At the r2SCAN-D4/SMD//B3LYP-D4 level, Si-N bond breaking by H2O, with assistance from H3PO4, in the water-solvated Si(OH)3-NHSi(CH3)3 cluster model of SiCN (with 3 extra explicit water molecules and 1 M etchant, via an associative route) (remark: this method missed its lab check; ωB97M-V's Si-N barriers are far below those from measured etch rates) shows a Gibbs energy barrier at 25 °C (largest rise from the reactants or any minimum reached first) of 35.8 kJ/mol and a log10 of the Eyring rate per bond in s⁻¹ (25 °C, 1 mol/L of etchant) of 6.5.

At the PBE0-D3(BJ)/SMD//B3LYP-D4 level, the SiH-Si + OH⁻ reaction in water (Si–Si cleavage, (111)-like corner of the H-capped Si10 cage) (with 3 extra explicit water molecules and 1 M etchant, via an associative route) (remark: this method missed its lab check) shows a Gibbs energy barrier at 25 °C (largest rise from the reactants or any minimum reached first) of 60.0 kJ/mol and a log10 of the Eyring rate per bond in s⁻¹ (25 °C, 1 mol/L of etchant) of 2.3.

At the r2SCAN-D4/SMD//B3LYP-D4 level, the Si–N bond-breaking reaction of Si(NHSiH3)F2-NHSiH3 (a cluster representing silicon nitride) with F⁻ and NH4⁺ in water (1 M pre-complexed etchant, +3 explicit H2O, associative route) (remark: this method missed its lab check; a lower path may exist; ωB97M-V's Si-N barriers are far below those from measured etch rates) shows a Gibbs energy barrier at 25 °C (largest rise from the reactants or any minimum reached first) of 54.2 kJ/mol and a log10 of the Eyring rate per bond in s⁻¹ (25 °C, 1 mol/L of preassociated etchant) of 3.3.

According to PBE0-D3(BJ)/SMD//B3LYP-D4, the cleavage of the Si-N bond in SiF3-NHSiH3 (a Si3N4 model cluster) by aqueous F⁻ (with 6 extra explicit water molecules and 1 M etchant, via an associative route) (remark: this method missed its lab check; another path, with a much lower barrier, may be taken instead; ωB97M-V's Si-N barriers are far below those from measured etch rates) has a Gibbs energy barrier at 25 °C (largest rise from the reactants or any minimum reached first) of 34.6 kJ/mol and a log10 of the Eyring rate per bond in s⁻¹ (25 °C, 1 mol/L of etchant) of 6.7.

At the ωB97M-V/C-PCM//B3LYP-D4 level, the Si-Si bond of SiF2-Si on an edge of an H-terminated ten-atom silicon cluster (a (100) surface model), oxidized by H2O2 in the presence of NH3 in water (explicit solvation +3 H2O, 1 M etchant, components pre-bound, alternative to the lowest path located, stepwise oxidation) (remark: this method missed its lab check) shows a Gibbs energy barrier at 25 °C (largest rise from the reactants or any minimum reached first) of 45.4 kJ/mol.

At the LC-ωPBE-D3(BJ)/SMD//B3LYP-D4 level, the aqueous oxidation of the Si-Ge bond of SiH2(OH)-GeH3 (a cluster model of SiGe) by peracetic acid with HF (3 further explicit waters, etchant at 1 mol/L, its parts already together, a second alternative to the lowest path found, multistep oxidation) (remark: this method missed its lab check; ωB97M-V's barriers for Ge and SiGe are far above those from measured etch rates) shows a Gibbs energy barrier at 25 °C (largest rise from the reactants or any minimum reached first) of 109.3 kJ/mol.

At the LC-ωPBE-D3(BJ)/SMD//B3LYP-D4 level, aqueous-phase rupture of the Si–O linkage by the OH⁻ ion in titanium silicate modeled as the cluster SiF3-OTi(OH)3 (with 3 extra explicit water molecules and 1 M etchant, via an associative route) (remark: this method missed its lab check; the metal has fewer neighbors than in many solids, so may react far more easily than its film; the metal may hold too few waters; forms with a further bridge, which can be much lower, were left out) shows a Gibbs energy barrier at 25 °C (largest rise from the reactants or any minimum reached first) of 55.6 kJ/mol and a log10 of the Eyring rate per bond in s⁻¹ (25 °C, 1 mol/L of etchant) of 3.0.

At the LC-ωPBE-D3(BJ)/SMD//B3LYP-D4 level, the reaction in which H2O2 oxidises the Ge–Ge bond of the germanium model fragment GeH2(GeH3)-GeH3 in an aqueous medium (without additional explicit water molecules, one-step (concerted) oxidation, etchant at 1 M) (remark: this method missed its lab check; a closed shell was kept, though an open one is lower; B3LYP-D4 and ωB97M-V disagree, so the saddle may be misplaced; ωB97M-V's barriers for Ge and SiGe are far above those from measured etch rates) shows a Gibbs energy barrier at 25 °C (largest rise from the reactants or any minimum reached first) of 221.5 kJ/mol and a log10 of the Eyring rate per bond in s⁻¹ (25 °C, 1 mol/L of etchant) of -26.0.

According to r2SCAN-D4/SMD//B3LYP-D4, the aqueous cleavage of the Si-N bond of Si(OH)F2-NHSiH3 (a cluster model of silicon nitride) by HF with H3PO4 (3 further explicit waters, etchant at 1 mol/L, its parts already together, associative path) (remark: this method missed its lab check; ωB97M-V's Si-N barriers are far below those from measured etch rates) has a Gibbs energy barrier at 25 °C (largest rise from the reactants or any minimum reached first) of 28.8 kJ/mol and a log10 of the Eyring rate per bond in s⁻¹ (25 °C, 1 mol/L of preassociated etchant) of 7.7.

According to r2SCAN-D4/SMD//B3LYP-D4, Si-N bond breaking by H2O, with assistance from NH3, in the water-solvated Si(CH3)2(NH2)-NHSiH3 cluster model of SiCN (with 3 extra explicit water molecules and 1 M etchant, via an associative route) (remark: this method missed its lab check; ωB97M-V's Si-N barriers are far below those from measured etch rates) has a Gibbs energy barrier at 25 °C (largest rise from the reactants or any minimum reached first) of 79.7 kJ/mol and a log10 of the Eyring rate per bond in s⁻¹ (25 °C, 1 mol/L of etchant) of -1.2.

At the LC-ωPBE-D3(BJ)/SMD//B3LYP-D4 level, W–O bond cleavage in WO2(OH)-OWO2OH (a cluster model of WO3) by H3PO4 in aqueous solution (1 M etchant, 4 more waters treated explicitly, bond from the metal to the incoming group forms first) (remark: this method missed its lab check; B3LYP-D4 and ωB97M-V disagree, so the saddle may be misplaced; the metal has fewer neighbors than in many solids, so may react far more easily than its film; the metal may hold too few waters; ωB97M-V's barriers on metals are below measured ones; forms with a further bridge, which can be much lower, were left out) shows a Gibbs energy barrier at 25 °C (largest rise from the reactants or any minimum reached first) of 44.3 kJ/mol and a log10 of the Eyring rate per bond in s⁻¹ (25 °C, 1 mol/L of etchant) of 5.0.

At the r2SCAN-D4/SMD//B3LYP-D4 level, the Si–N bond-breaking reaction between HF2⁻ and a cluster mimicking silicon nitride (Si(NH2)2F-NHSiH3) under aqueous conditions (with 6 extra explicit water molecules and 1 M etchant, via an associative route) (remark: this method missed its lab check; probably overstates the barrier, as another protonated group would leave first; another path, with a much lower barrier, may be taken instead; ωB97M-V's Si-N barriers are far below those from measured etch rates) shows a Gibbs energy barrier at 25 °C (largest rise from the reactants or any minimum reached first, even off the path) of 65.4 kJ/mol and a log10 of the Eyring rate per bond in s⁻¹ (25 °C, 1 mol/L of etchant) of 1.3.

At the PBE0-D3(BJ)/SMD//B3LYP-D4 level, the aqueous cleavage of the Si-C bond of Si(OH)2-CH2 in the ring Si(OH)2CH2(SiH2CH2) (a cluster model of SiC or SiCO) by OH⁻ (with 3 extra explicit water molecules and 1 M etchant, via an associative route) (remark: this method missed its lab check) shows a Gibbs energy barrier at 25 °C (largest rise from the reactants or any minimum reached first) of 52.6 kJ/mol and a log10 of the Eyring rate per bond in s⁻¹ (25 °C, 1 mol/L of etchant) of 3.6.

According to ωB97M-V/SMD//B3LYP-D4, the aqueous oxidation of the Ge-Si bond of GeH2(SiH3)-SiH3 (a cluster model of SiGe) by H2O2 (1 further explicit water, etchant at 1 mol/L, an alternative to the lowest path found, one-step oxidation) (remark: this method missed its lab check; ωB97M-V's barriers for Ge and SiGe are far above those from measured etch rates) has a Gibbs energy barrier at 25 °C (largest rise from the reactants or any minimum reached first) of 141.5 kJ/mol.

According to PBE0-D3(BJ)/SMD//B3LYP-D4, Ti–O bond cleavage in Ti(OH)F2-OTi(OH)3 (a cluster model of TiO2) by H2O2 in aqueous solution with the reagent's O–O bond left intact (1 M etchant, 3 more waters treated explicitly, bond from the metal to the incoming group forms first) (remark: this method missed its lab check; the metal has fewer neighbors than in many solids, so may react far more easily than its film; the metal may hold too few waters; ωB97M-V's barriers on metals are below measured ones; forms with a further bridge, which can be much lower, were left out) has a Gibbs energy barrier at 25 °C (largest rise from the reactants or any minimum reached first) of 44.6 kJ/mol and a log10 of the Eyring rate per bond in s⁻¹ (25 °C, 1 mol/L of etchant) of 5.0.

According to ωB97M-V/SMD//B3LYP-D4, the aqueous cleavage of the Si-O bond of Si(CH=CH2)(CH3)2-OSiH3 (a cluster model of a silylated oxide or low-k film) by HF with H3O⁺ (reactants plus 3 explicit H2O, preformed etchant complex conc. 1 M, direct non-adduct route) (remark: this method missed its lab check) has a Gibbs energy barrier at 25 °C (largest rise from the reactants or any minimum reached first) of 79.0 kJ/mol and a log10 of the Eyring rate per bond in s⁻¹ (25 °C, 1 mol/L of preassociated etchant) of -1.1.

According to PBE0-D3(BJ)/SMD//B3LYP-D4, Ga–N bond cleavage in GaF2(H2O)-NHGa(OH)2(H2O) (a cluster model of GaN) by HCl in aqueous solution (3 more waters included explicitly, 1 mol dm⁻³ etchant with its components already associated, metal first takes up the new ligand) (remark: this method missed its lab check; the metal has fewer neighbors than in many solids, so may react far more easily than its film; the metal may hold too few waters; ωB97M-V's barriers on metals are below measured ones; forms with a further bridge, which can be much lower, were left out) has a Gibbs energy barrier at 25 °C (largest rise from the reactants or any minimum reached first) of 73.1 kJ/mol and a log10 of the Eyring rate per bond in s⁻¹ (25 °C, 1 mol/L of preassociated etchant) of 0.0.

At the LC-ωPBE-D3(BJ)/SMD//B3LYP-D4 level, the reaction SiF3-SiH2PH2 + HF2⁻ in water that cleaves the Si-Si bond (cluster model of P-doped silicon) (plus 3 explicit H2O, etchant conc. 1 M, proceeding associatively on a path other than the lowest found) (remark: this method missed its lab check; rough, as a constrained structure stands in for a saddle) shows a Gibbs energy barrier at 25 °C (largest rise from the reactants or any minimum reached first) of 75.4 kJ/mol.

At the LC-ωPBE-D3(BJ)/SMD//B3LYP-D4 level, aqueous hydrolysis of the Si-O bond joining Si(CH2CH2CF3)(CH3)2 and OSiH3 in a silylated-oxide or low-k-film cluster model, with water as the only reagent (neat H₂O, associative path, 3 added explicit H₂O) (remark: this method missed its lab check) shows a Gibbs energy barrier at 25 °C (largest rise from the reactants or any minimum reached first) of 151.9 kJ/mol and a log10 of the Eyring rate per bond in s⁻¹ (25 °C, in pure water) of -13.8.

At the LC-ωPBE-D3(BJ)/SMD//B3LYP-D4 level, the reaction of H2F3⁻ with the cyclic Si(OH)2O(SiH2O) cluster in water (strained SiO2 model, breaking the Si–O bond of Si(OH)2-O) (with 3 extra explicit water molecules and 1 M etchant, via an associative route) (remark: this method missed its lab check) shows a Gibbs energy barrier at 25 °C (largest rise from the reactants or any minimum reached first) of 30.3 kJ/mol and a log10 of the Eyring rate per bond in s⁻¹ (25 °C, 1 mol/L of etchant) of 7.5.

According to PBE0-D3(BJ)/SMD//B3LYP-D4, the aqueous cleavage of the Si-Cl bond of Si(SiH3)3-Cl (a cluster model of silicon after a halogen's etch) by OH⁻ (4 further explicit waters, etchant at 1 mol/L, associative path) (remark: this method missed its lab check; rough, as its top isn't a saddle) has a Gibbs energy barrier at 25 °C (largest rise from the reactants or any minimum reached first) of 34.7 kJ/mol and a log10 of the Eyring rate per bond in s⁻¹ (25 °C, 1 mol/L of etchant) of 6.7.

According to ωB97M-V/SMD//B3LYP-D4, Si-O bond cleavage in Si(OH)3-OH by H3PO4 in aqueous solution (etchant at 1 mol/L, no additional explicit waters, associative path) (remark: this method missed its lab check) has a Gibbs energy barrier at 25 °C (largest rise from the reactants or any minimum reached first) of 60.1 kJ/mol, a log10 of the Eyring rate per bond in s⁻¹ (25 °C, 1 mol/L of etchant) of 2.3 and a log10 of the second-order Eyring rate constant per bond in L mol⁻¹ s⁻¹ (25 °C, dilute limit) of 2.3.

According to ωB97M-V/SMD//B3LYP-D4, the aqueous cleavage of the Si-O bond of Si(C2H5)(CH3)2-OSiH3 (a cluster model of a silylated oxide or low-k film) by HF2⁻ (3 further explicit waters, etchant at 1 mol/L, associative path) (remark: this method missed its lab check) has a Gibbs energy barrier at 25 °C (largest rise from the reactants or any minimum reached first) of 86.1 kJ/mol, a log10 of the Eyring rate per bond in s⁻¹ (25 °C, 1 mol/L of etchant) of -2.3 and a log10 of the second-order Eyring rate constant per bond in L mol⁻¹ s⁻¹ (25 °C, dilute limit) of -2.3.

At the PBE0-D3(BJ)/SMD//B3LYP-D4 level, the aqueous reaction Si(CH3)(OH)2-OSiH3 + H2O (Si–O cleavage, low-k organosilicate cluster model) (neat H₂O, associative path, 6 added explicit H₂O) (remark: this method missed its lab check) shows a Gibbs energy barrier at 25 °C (largest rise from the reactants or any minimum reached first) of 91.9 kJ/mol and a log10 of the Eyring rate per bond in s⁻¹ (25 °C, in pure water) of -3.3.

At the LC-ωPBE-D3(BJ)/SMD//B3LYP-D4 level, the aqueous cleavage of the Ga-O bond of Ga(OH)2(H2O)-OSn(OH)3 (a cluster model of an oxide of In, Ga, Zn or Sn, such as IGZO or ITO) by H2O2 (keeping its O-O bond) (1 M etchant, 3 more waters treated explicitly, bond from the metal to the incoming group forms first) (remark: this method missed its lab check; the metal has fewer neighbors than in many solids, so may react far more easily than its film; the metal may hold too few waters; ωB97M-V's barriers on metals are below measured ones; forms with a further bridge, which can be much lower, were left out) shows a Gibbs energy barrier at 25 °C (largest rise from the reactants or any minimum reached first) of 45.1 kJ/mol and a log10 of the Eyring rate per bond in s⁻¹ (25 °C, 1 mol/L of etchant) of 4.9.

According to ωB97M-V/SMD//B3LYP-D4, the aqueous oxidation of the Ge-H bond of GeH2(SiH3)-H (a cluster model of SiGe) by H2O2 with HCl (3 further explicit waters, etchant at 1 mol/L, its parts already together, one-step oxidation) (remark: this method missed its lab check; B3LYP-D4 and ωB97M-V disagree, so the saddle may be misplaced; probably too high, as this functional overestimates saddles with a long O-O bond; ωB97M-V's barriers for Ge and SiGe are far above those from measured etch rates) has a Gibbs energy barrier at 25 °C (largest rise from the reactants or any minimum reached first) of 129.7 kJ/mol and a log10 of the Eyring rate per bond in s⁻¹ (25 °C, 1 mol/L of preassociated etchant) of -9.9.

At the DLPNO-CCSD(T)/CBS//B3LYP-D4 plus ωB97M-V/SMD solvation level, the aqueous-phase oxidation of Si(SiH3)F2-SiH3 (a model cluster for silicon) by HO2⁻ at the Si-Si bond (extra explicit H2O: 2, etchant: 1 mol/L, reaction type: multistep oxidation) (remark: this method missed its lab check) shows a Gibbs energy barrier at 25 °C (largest rise from the reactants or any minimum reached first) of 28.5 kJ/mol and a log10 of the Eyring rate per bond in s⁻¹ (25 °C, 1 mol/L of etchant) of 7.8.

According to r2SCAN-D4/SMD//B3LYP-D4, the Si–N bond-breaking reaction of the SiCN model cluster Si(CH3)3-NHSiH3 with HO2⁻ (O–O bond retained) in water (plus 3 explicit H2O, etchant conc. 1 M, proceeding associatively on a path other than the lowest found) (remark: this method missed its lab check; ωB97M-V's Si-N barriers are far below those from measured etch rates) has a Gibbs energy barrier at 25 °C (largest rise from the reactants or any minimum reached first) of 92.2 kJ/mol.

At the ωB97M-V/SMD//B3LYP-D4 level, the aqueous cleavage of the Hf-O bond of Hf(OH)3-OAl(OH)2(H2O) (a cluster model of doped or mixed HfO2) by H2O2 (keeping its O-O bond) (3 further explicit waters, etchant at 1 mol/L, an alternative to the lowest path found, a path on which the metal first binds the new group) (remark: this method missed its lab check; the metal has fewer neighbors than in many solids, so may react far more easily than its film; the metal may hold too few waters; ωB97M-V's barriers on metals are below measured ones; forms with a further bridge, which can be much lower, were left out) shows a Gibbs energy barrier at 25 °C (largest rise from the reactants or any minimum reached first) of 52.6 kJ/mol.

At the ωB97M-V/C-PCM//B3LYP-D4 level, the Sn(OH)3-NHSn(OH)3 + OH⁻ reaction in water (Sn–N cleavage, cluster model of an oxidized Sn nitride surface) (3 extra explicit H2O, [etchant] = 1 M, hydrolysis pathway) (remark: this method missed its lab check; the metal has fewer neighbors than in many solids, so may react far more easily than its film; the metal may hold too few waters; ωB97M-V's barriers on metals are below measured ones; forms with a further bridge, which can be much lower, were left out) shows a Gibbs energy barrier at 25 °C (largest rise from the reactants or any minimum reached first) of 59.9 kJ/mol and a log10 of the Eyring rate per bond in s⁻¹ (25 °C, 1 mol/L of etchant) of 2.3.

According to ωB97M-V/SMD//B3LYP-D4, the aqueous cleavage of the Si-Si bond of SiH(OH)2-SiH3 (a cluster model of silicon) by F⁻ with NH4⁺ (3 further explicit waters, etchant at 1 mol/L, its parts already together, associative path) (remark: this method missed its lab check) has a Gibbs energy barrier at 25 °C (largest rise from the reactants or any minimum reached first) of 45.6 kJ/mol and a log10 of the Eyring rate per bond in s⁻¹ (25 °C, 1 mol/L of preassociated etchant) of 4.8.

According to ωB97M-V/SMD//B3LYP-D4, the aqueous cleavage of the Si-Si bond of SiH(OH)-Si on an edge of a ten-atom cage cut from silicon and capped with H, as on a (100) face (a cluster model of silicon) by water (helped by NH3) (3 further explicit waters, etchant at 1 mol/L, direct path with no adduct) (remark: this method missed its lab check) has a Gibbs energy barrier at 25 °C (largest rise from the reactants or any minimum reached first) of 47.3 kJ/mol, a log10 of the Eyring rate per bond in s⁻¹ (25 °C, 1 mol/L of etchant) of 4.5 and a log10 of the second-order Eyring rate constant per bond in L mol⁻¹ s⁻¹ (25 °C, dilute limit) of 4.5.